{"formula": "double perovskite strontium aluminum niobate", "case": "under biaxial strain of +3% in the (001) plane", "xc": "hybrid DFT (HSE06)", "remark": "doubtful", "hole mass (harmonic mean over directions) [m_e]": 1.171}
{"formula": "Pb3STe2", "sg": "Immm", "case": "+3% biaxial strain in the (010) plane", "xc": "DFT (r2SCAN)", "hole mass (harmonic mean over directions) [m_e]": 0.151, "energy relative to the unstrained cell [meV/atom]": 20.23, "mean in-plane stress, positive in tension [GPa]": 3.118}
{"formula": "Mg2Hg3Te5", "sg": "I-4m2, no. 119", "case": "under biaxial strain of +1.6% in the (001) plane", "xc": "DFT-PBEsol", "remark": "doubtful: the gap is so narrow that the bands may be inverted", "hole mass (harmonic mean over directions) [m_e]": 0.122}
{"formula": "brownmillerite Sr2In2O5", "case": "-1% uniaxial strain parallel to [010]", "xc": "DFT (r2SCAN)", "remark": "doubtful", "hole mass (harmonic mean over directions) [m_e]": 0.733}
{"formula": "KScTe2", "sg": "R-3m", "xc": "DFT (r2SCAN)", "hole mass (harmonic mean over directions) [m_e]": 0.315, "shear modulus (Hill average) [GPa]": 20.85, "Young's modulus (Hill average) [GPa]": 51.70, "elastic constant C11 [GPa]": 65.09, "elastic constant C12 [GPa]": 17.92}
{"formula": "Ga7AlTe2Se6", "sg": "P3m1", "xc": "r2SCAN+D3(BJ)", "hole mass (harmonic mean over directions) [m_e]": 0.342}
{"formula": "LiIn5S4Se4", "sg": "P-42m, no. 111", "case": "+2% uniaxial strain parallel to [110]", "xc": "DFT (r2SCAN)", "remark": "doubtful", "hole mass (harmonic mean over directions) [m_e]": 0.547}
{"formula": "LuOH", "sg": "R-3m, no. 166", "xc": "r2SCAN+SOC", "hole mass (harmonic mean over directions) [m_e]": 0.824}
{"formula": "Sr2TeSe2", "sg": "I4/mmm, no. 139", "case": "at 1 gigapascals", "xc": "DFT-PBEsol", "hole mass (harmonic mean over directions) [m_e]": 0.491}
{"formula": "NaCdI3", "sg": "R-3, no. 148", "case": "under biaxial strain of +2% in the (0001) plane", "xc": "vdW-DF2", "hole mass (harmonic mean over directions) [m_e]": 0.728, "energy relative to the unstrained cell [meV/atom]": 2.357, "mean in-plane stress, positive in tension [GPa]": 0.531}
{"formula": "Ag2CaSiSSe3", "sg": "Cm, no. 8", "xc": "DFT (LDA)", "remark": "doubtful", "hole mass (harmonic mean over directions) [m_e]": 0.570}
{"formula": "GaB2P3", "sg": "Imm2, no. 44", "xc": "PBEsol+D3(BJ)", "hole mass (harmonic mean over directions) [m_e]": 0.275}